| Crystal | Symmetry | Functional | Result |
|---|---|---|---|
| Rh3Au | P-6m2 | DFT (r2SCAN) | D_calc 14.23 g/cc; mean nearest-neighbor separation 2.673 Å; unit cell dimension a 2.746 Å; cell length c 9.036 Å; average Au-site bond length (12 nearest neighbors) 2.810 Å |
| ordered In0.2Ga0.8As | I-4 | DFT (r2SCAN) | D_calc 5.362 g/cc; mean nearest-neighbor separation 2.473 Å; unit cell dimension a 9.092 Å; cell length c 5.757 Å; average As-site bond length (4 nearest neighbors) 2.493 Å |